Calculated properties

DFT (r2SCAN) gives Sr2AuGe in P4/mmm, #123 a colour CIELAB (L*) of 78, a colour CIELAB (a*) of 5, a colour CIELAB (b*) of 15 and a colour CIELAB (C*) of 16.
DFT (r2SCAN) predicts that LiSr2Pd4As3 in P-4m2, #115 has a colour CIELAB (L*) of 74, a colour CIELAB (a*) of -5, a colour CIELAB (b*) of 10 and a colour CIELAB (C*) of 11.
DFT (r2SCAN) predicts that dimolybdenum nitride in P63/mmc, #194 has a colour CIELAB (L*) of 76, a colour CIELAB (a*) of 3, a colour CIELAB (b*) of 0.00 and a colour CIELAB (C*) of 3.
DFT (r2SCAN) gives Sc3CoPd in Fmmm, #69 a colour CIELAB (L*) of 75, a colour CIELAB (a*) of 0.00, a colour CIELAB (b*) of 0.00 and a colour CIELAB (C*) of 0.00.
DFT (r2SCAN) predicts that Ca2NiAl4Ge2 in I4/mmm, #139 has a colour CIELAB (L*) of 76, a colour CIELAB (a*) of 1, a colour CIELAB (b*) of -5 and a colour CIELAB (C*) of 5.
DFT (r2SCAN) predicts that NiAuIn4 in P4/mmm, #123 has a colour CIELAB (L*) of 82, a colour CIELAB (a*) of -2, a colour CIELAB (b*) of -11 and a colour CIELAB (C*) of 11.
DFT (r2SCAN) predicts that LaScAgZn in F-43m has a colour CIELAB (L*) of 69, a colour CIELAB (a*) of 13, a colour CIELAB (b*) of -4 and a colour CIELAB (C*) of 13.
DFT (r2SCAN) predicts that MnPtSi in P-6m2 has a colour CIELAB (L*) of 75, a colour CIELAB (a*) of 0.00, a colour CIELAB (b*) of 1 and a colour CIELAB (C*) of 1.
DFT (r2SCAN) predicts that Au2RhIn in P4/mmm has a colour CIELAB (L*) of 74, a colour CIELAB (a*) of 3, a colour CIELAB (b*) of 3 and a colour CIELAB (C*) of 4.
r²SCAN+rVV10 gives CoGa2Se4 in P-3m1, #164 a colour CIELAB (L*) of 61, a colour CIELAB (a*) of -3, a colour CIELAB (b*) of 1 and a colour CIELAB (C*) of 3.
r²SCAN+rVV10 gives GaZr2Te4 in C2/m, #12 a colour CIELAB (L*) of 60, a colour CIELAB (a*) of 12, a colour CIELAB (b*) of -2 and a colour CIELAB (C*) of 12.
DFT (r2SCAN) predicts that Ca2MgAu3Zn4 in P-4m2, #115 has a colour CIELAB (L*) of 90, a colour CIELAB (a*) of 0.00, a colour CIELAB (b*) of 7 and a colour CIELAB (C*) of 7.